Simulation summary

Q: What does HSE06 on r2SCAN geometries give for an O atom (neighbours Zn at 1.98 Å (which has 4 O), In at 2.09 Å (4 O), In at 2.10 Å (5 O); 3.52 Å from the defect) at an O vacancy holding one H (charge 0; as H on metal; the missing O was bonded to 1 In, 1 Ga and 1 Zn; nearest metals Zn at 1.9 Å, In at 2.3 Å, Ga at 3.2 Å, In at 3.7 Å and In at 3.8 Å) in InGaZnO₄ in a low-density amorphous state at 5.24 g/cm³ (remark: a learned potential made the glass; it may ionize in a larger cell; this form is never the stable one in HSE06)?
A: The net s spin on the atom (in its PAW sphere) is 0.011 electrons and the net p spin on the atom (in its PAW sphere) is 0.012 electrons.